Task: estimate the LAK on r2SCAN geometries result for an O atom (neighbours Ga at 2.05 Å (which has 6 O), Zn at 2.05 Å (5 O), Ga at 2.09 Å (4 O), In at 2.15 Å (5 O); 2.85 Å from the defect) at an O vacancy (charge 0; the missing O was bonded to 2 Ga and 1 Zn; nearest metals Ga at 1.6 Å, Zn at 1.6 Å, Ga at 1.7 Å, Zn at 3.1 Å and In at 3.3 Å) in amorphous form of InGaZnO4 (remark: such values missed their lab check; a learned potential made the glass).
Answer: ¹⁷O quadrupole coupling constant (C_Q) 2.60 MHz and electric field gradient asymmetry parameter 0.35

Task: estimate the r²SCAN result for an O atom (bonded to 2 Ga and 2 Zn; 2.62 Å from the defect) at an O vacancy holding one H (charge +1; as H on metal; the missing O was bonded to 2 Ga and 1 Zn; nearest metals Ga at 1.9 Å, Zn at 1.9 Å, Ga at 2.4 Å, Ga at 2.4 Å and Ga at 3.4 Å) in amorphous In-Ga-Zn-O (In:Ga:Zn = 2:1:1) (remark: such values missed their lab check; a learned potential made the glass; the sign means little, as η is near 1).
Answer: ¹⁷O quadrupole coupling constant (C_Q) 2.56 MHz and electric field gradient asymmetry parameter 0.94

Task: estimate the r²SCAN result for an O atom (bonded to 1 In and 2 Zn; 2.99 Å from the defect) at interstitial H (charge +1; as a hydroxyl; nearest metals Zn at 2.2 Å, Zn at 2.5 Å, In at 2.6 Å, In at 2.8 Å and In at 2.8 Å) in amorphous In-Ga-Zn-O (In:Ga:Zn = 1:1:2) (remark: such values missed their lab check; a learned potential made the glass).
Answer: ¹⁷O quadrupole coupling constant (C_Q) 6.03 MHz and electric field gradient asymmetry parameter 0.46

Q: What does r²SCAN give for an O atom (bonded to 2 Ga and 1 Zn; 3.00 Å from the defect) at an O vacancy (charge +2; the missing O was bonded to 1 In, 1 Ga and 1 Zn; nearest metals Zn at 2.1 Å, Ga at 2.7 Å, In at 2.9 Å, Zn at 3.4 Å and Ga at 3.5 Å) in amorphous In-Ga-Zn-O (In:Ga:Zn = 1:2:1) (remark: such values missed their lab check; a learned potential made the glass; includes a lasting rearrangement of the glass)?
A: The ¹⁷O quadrupole coupling constant (C_Q) is -3.83 MHz and the electric field gradient asymmetry parameter is 0.63.